NaTl2Br3 [Immm, orthorhombic] by r2SCAN+rVV10 shifted to the HSE06 gap → refractive index at 589 nm for light polarized along a 2.11, refractive index at 589 nm for light polarized along b 2.21, refractive index for 589 nm light polarised parallel to the c-axis 2.19
Li3SmY2S6 [C2/m, monoclinic] by r2SCAN shifted to the HSE06 gap → RI (λ = 589 nm, ⊥ ab plane) 2.36, refractive index at 589 nm for light polarized along b 2.47, refractive index at 589 nm for light polarized along a 2.47
Mg2SnI6 [C2/m, monoclinic] by r2SCAN+rVV10 shifted to the HSE06 gap → n(589 nm) at 35° from c 2.36, refractive index at 589 nm for light polarized along b 2.43, refractive index for 589 nm light polarised at an angle of 50° to the a-axis 2.48
KGdO2 [P6_3/mmc, hexagonal] by r2SCAN shifted to the HSE06 gap → real part of the refractive index at 589 nm with the electric field perpendicular to c 1.91, refractive index for 589 nm light polarised parallel to the c-axis 1.81
Ba2YF7 [Pnma] by r2SCAN shifted to the HSE06 gap → refractive index at 589 nm for light polarized along a 1.46, refractive index at 589 nm for light polarized along b 1.45, refractive index for 589 nm light polarised parallel to the c-axis 1.47
Ca2B5O9Cl·H2O [Cc] by r2SCAN shifted to the HSE06 gap → refractive index at 589 nm for light polarized along b 1.64, n(589 nm) at 8° from c 1.65, n(589 nm) nearly ⊥ bc 1.67; vs expt.: refractive index = 1.636 (hilgardite, at 589 nm, single listed value)
Na3MoBr7 [Cm, monoclinic] by r2SCAN+U+rVV10 shifted to the HSE06 gap → refractive index for 589 nm light polarised at an angle of 38° to the a-axis 1.63, n(589 nm) at 33° from c 1.85, refractive index at 589 nm for light polarized along b 2.01
C8H10I2 [C2/c, monoclinic] by r2SCAN+rVV10 shifted to the HSE06 gap → n(589 nm) at 18° from c 1.79, refractive index for 589 nm light polarised at an angle of 19° to the a-axis 1.82, refractive index at 589 nm for light polarized along b 1.98